Computed values

| Crystal | Space group | Case | Functional | Result |
|---|---|---|---|---|
| ScSbS3 | P21/m | - | BEEF-vdW | volume per atom 25.0 A^3/atom |
| C$_2$FeP$_2$Ru$_3$Sc$_2$ | #8 | - | r²SCAN | density ρ 6.708 g/cc; avg. NN distance r$_{NN}$ 2.036 Å; a 10.97 Å; cell length b 3.568 Å; cell length c 6.767 Å; cell angle beta (conventional cell) 90.63 deg |
| Ca$_3$STe$_2$(11$\bar{2}$0) surface | #164 | 8.6 Å film | r²SCAN | EA 2.44 eV |
| V$_4$Mo$_4$Cr intermetallic | #139 | (110)-oriented surface, 6.4 Å film | HSE06 | work function Φ 4.75 eV |
| iron nickel silicide FeNi$_{14}$Si | #123 | V$_\text{Ni}$ (q = 0) (site 3 of 5), 32-atom cell | PBEsol+DMFT | largest long-lived d-shell local moment in the paramagnetic state 2.488 μB; highest instantaneous on-site magnetic moment of the d electrons 2.727 μB |
| ScAgF4 | P21/c | (010) surface, 10.3 Å film | HSE06 | ionization potential (IP) 7.76 eV |
| MgLa3Zn4 | R-3m | (10-10) surface, 4.4 Å film | PBEsol | work function Φ 3.14 eV |
| hafnium zirconium titanium nitride Hf$_3$Zr$_4$TiN$_8$ | #8 | Hf$_\text{Zr}$ (q = 0) (site 1 of 4), 48-atom cell | PBEsol+DMFT | largest long-lived d-shell local moment in the paramagnetic state 0.115 μB; highest instantaneous on-site magnetic moment of the d electrons 1.421 μB |
| lead tin selenide PbSnSe$_2$ | #129 | (001)-oriented surface, 12.1 Å film | r²SCAN | EA 3.17 eV |
| ZrIn$_2$Ga intermetallic | #139 | - | r²SCAN | density of states within about 0.4 eV of the Fermi energy 0.297 states/eV per atom |
| silver zinc gallium selenide AgZnGaSe$_3$ | #8 | (010)-oriented surface, 10.0 Å film | SevenNet-0 (machine-learned potential) | surface energy 0.22 J/m^2 |
| GeO$_4$Sn | #47 | - | HISS | calculated electronic band gap 3.99 eV |